Task: estimate the harmonic transition-state theory on optB88-vdW//rev-vdW-DF2 result for the surface reaction CH₃CH(CH₃)OH(ads) → CH₃C(CH₃)OH(ads) + H(ads) on Rh(111) precovered with 1.9 ethylcyclopentadienyl groups per nm² (A = 1.57 nm²) (remark: the same calculation in rev-vdW-DF2 missed its lab check on clean surfaces' barriers; may be too fast, as any rise to the separated fragments isn't counted).
Answer: log10 of the forward rate coefficient in s⁻¹ at 200 °C 5.1, log10 of the forward rate coefficient in s⁻¹ at 300 °C 6.5 and log10 of the forward rate coefficient in s⁻¹ at 400 °C 7.5

Task: estimate the harmonic transition-state theory on r2SCAN+rVV10//rev-vdW-DF2 result for CH₃CH(CH₃)OH* dissociation to CH₃C(CH₃)OH* + H* on Cl/Ru(0001) with 5.9 Cl atoms/nm² (A = 1.02 nm²) (remark: the same calculation in rev-vdW-DF2 missed its lab check on clean surfaces' barriers; the barrier may be too high, as the path starts above the reactants' lowest state; the barrier may be too low, as DFT didn't follow the whole path; may be too fast, as any rise to the separated fragments isn't counted).
Answer: log10 of the forward rate coefficient in s⁻¹ at 200 °C -1.4, log10 of the forward rate coefficient in s⁻¹ at 300 °C 1.3, log10 of the forward rate coefficient in s⁻¹ at 400 °C 3.1 and log10 γ (reaction probability per gas-phase collision with the surface, no blocking by the layer, 300 °C) -5.8

Task: estimate the harmonic transition-state theory on r2SCAN+rVV10//rev-vdW-DF2 result for HCOOH* dissociation to COOH* + H* on F/Ir(211) with 12.8 F atoms/nm² (A = 1.09 nm²) (remark: the same calculation in rev-vdW-DF2 missed its lab check on clean surfaces' barriers; the layer rearranges into a higher form than its reference, and a lower one may exist).
Answer: log10 of the forward rate coefficient in s⁻¹ at 200 °C 1.8, log10 of the forward rate coefficient in s⁻¹ at 300 °C 3.6, log10 of the forward rate coefficient in s⁻¹ at 400 °C 4.9 and log10 of the site-normalized backward rate constant in s⁻¹ at unit coverages, 300 °C 3.8

Q: What does harmonic transition-state theory on r2SCAN+rVV10//rev-vdW-DF2 give for adsorbed CH₃CHCH₂N(CH₃)CH₃ splitting into adsorbed CH₃CHCH₂ and N(CH₃)₂ on θ-CuAl₂(101) (Al/Cu-terminated) (remark: the same calculation in rev-vdW-DF2 missed its lab check on barriers)?
A: The log10 of the forward rate coefficient in s⁻¹ at 200 °C is 4.3, the log10 of the forward rate coefficient in s⁻¹ at 300 °C is 6.2, the log10 of the forward rate coefficient in s⁻¹ at 400 °C is 7.5 and the log10 of the site-normalized backward rate constant in s⁻¹ at unit coverages, 300 °C is 2.1.

Task: estimate the harmonic transition-state theory on rev-vdW-DF2 result for Al(C₂H₅)₃* → Al(C₂H₅)₂* + C₂H₅* on Cl-precovered, Al-terminated RuAl(100) (5.6 Cl/nm²) (A = 1.07 nm²) (remark: this method missed its lab check on clean surfaces' barriers; the search may have missed a lower arrangement of the layer; may be too fast, as any rise to the separated fragments isn't counted).
Answer: log10 of the forward rate coefficient in s⁻¹ at 200 °C 10.2, log10 of the forward rate coefficient in s⁻¹ at 300 °C 10.7 and log10 of the forward rate coefficient in s⁻¹ at 400 °C 11.1

Task: estimate the harmonic transition-state theory on RPBE//rev-vdW-DF2 result for CH₃CH₂CH₂C* → CH₃CH₂CHC* + H* on the Al-terminated Ni₂Al₃(10-11) surface.
Answer: log10 of the forward rate coefficient in s⁻¹ at 200 °C 1.8, log10 of the forward rate coefficient in s⁻¹ at 300 °C 3.8, log10 of the forward rate coefficient in s⁻¹ at 400 °C 5.2 and log10 of the site-normalized backward rate constant in s⁻¹ at unit coverages, 300 °C 5.9

Task: estimate the harmonic transition-state theory on optB88-vdW//rev-vdW-DF2 result for the reaction Mo(C6H6)(CO)3* → Mo(C6H6)(CO)2* + CO* on Mo(110) precovered with 1.7 C6H6 per nm² (1.75 nm² cell) (remark: the same calculation in rev-vdW-DF2 missed its lab check on clean surfaces' barriers; the barrier may be too high, as the path starts above the reactants' lowest state; may be too fast, as any rise to the separated fragments isn't counted).
Answer: log10 of the forward rate coefficient in s⁻¹ at 200 °C 5.7, log10 of the forward rate coefficient in s⁻¹ at 300 °C 6.9, log10 of the forward rate coefficient in s⁻¹ at 400 °C 7.8 and log10 γ (reaction probability per gas-phase collision with the surface, no blocking by the layer, 300 °C) 0.0